compound & symmetry & system & functional & average outward breathing displacement of the defect's nearest neighbours [Å] & largest displacement of a host atom [Å] \\
\hline
ordered PdSe$_{0.5}$S$_{1.5}$ & P2$_{1}$ & neutral S monovacancy (site 1 of 3), 24-atom host supercell & DFT (r2SCAN) & -0.169 & 0.505 \\